When Sc2Zr2Si3GeAs4 [Fmm2, No. 42] is calculated with DFT (LDA) (remark: doubtful: it includes the strain energy of another functional's geometry), the ΔE_mix vs. P4mm ScZrGe2As2 and P4mm ScZrSi2As2 is 3.003 meV atom⁻¹.